Crystal, Method, Result
BaSnO3(110) [Pm-3m]/BiFeO3(11-20) [R3c] interface, r²SCAN+rVV10 with HSE06 band edges, valence band lineup (BaSnO3 measured from BiFeO3) -1.06 eV; conduction band lineup (BaSnO3 measured from BiFeO3) -1.86 eV
I41/a CaMoO4(001) on Cmcm Ca3VN3(100), r²SCAN+rVV10 with HSE06 band edges, valence band lineup (CaMoO4 measured from Ca3VN3) -4.01 eV; conduction band lineup (CaMoO4 measured from Ca3VN3) -1.09 eV
P63mc GaN(0001)A on R3m MoS2(0001), r²SCAN+rVV10 with HSE06 band edges, valence band lineup (GaN measured from MoS2) -2.01 eV; conduction band lineup (GaN measured from MoS2) -0.219 eV
CaZnF4(001) [I4_1/a]/MnSe(100) [Fm-3m] interface, r²SCAN+rVV10 with HSE06 band edges, valence band lineup (CaZnF4 measured from MnSe) -5.21 eV; conduction band lineup (CaZnF4 measured from MnSe) 0.414 eV
R32 Ga7Te10(01-12) on F-43m InP(110), r²SCAN+rVV10 with HSE06 band edges, valence band lineup (Ga7Te10 measured from InP) 0.191 eV; conduction band lineup (Ga7Te10 measured from InP) 0.297 eV
NaBiO3(0001) [R-3]/AlInN2(010) [Pmc2_1] [wurtzite (10-10)] interface, r²SCAN+rVV10 with HSE06 band edges, valence band lineup (NaBiO3 measured from AlInN2) -2.16 eV; conduction band lineup (NaBiO3 measured from AlInN2) -2.04 eV
Li2PdO2(001) [Immm]/CdAs2(110) [I4_122] interface, r²SCAN+rVV10 with HSE06 band edges, valence band lineup (Li2PdO2 measured from CdAs2) -1.03 eV; conduction band lineup (Li2PdO2 measured from CdAs2) 1.31 eV
Sr2In2O5(100) [Ima2]/Ge(110) [Fd-3m] interface, r²SCAN+rVV10 with HSE06 band edges, valence band lineup (Sr2In2O5 measured from Ge) -1.56 eV; conduction band lineup (Sr2In2O5 measured from Ge) 0.0675 eV
AlInP2(112) [P-4m2] [zincblende (110)]/NiFe2O4(100) [Imma] [spinel (110)] interface, r²SCAN+rVV10 with HSE06 band edges, valence band lineup (AlInP2 measured from NiFe2O4) 0.446 eV; conduction band lineup (AlInP2 measured from NiFe2O4) 0.119 eV
Lu2Ti2O7(110) [Fd-3m]/Cs2SnCl6(110) [Fm-3m] interface, r²SCAN+rVV10 with HSE06 band edges, valence band lineup (Lu2Ti2O7 measured from Cs2SnCl6) 1.18 eV; conduction band lineup (Lu2Ti2O7 measured from Cs2SnCl6) 1.54 eV
"ZrO2(001) [P4_2/nmc]/PbSe(110) [Fm-3m] interface, fit 2", r²SCAN+rVV10 with HSE06 band edges, valence band lineup (ZrO2 measured from PbSe) -3.93 eV; conduction band lineup (ZrO2 measured from PbSe) 1.45 eV
P42/nmc Zn3P2(001) on F-43m ZnSe(100), r²SCAN+rVV10 with HSE06 band edges, valence band lineup (Zn3P2 measured from ZnSe) 0.789 eV; conduction band lineup (Zn3P2 measured from ZnSe) -0.381 eV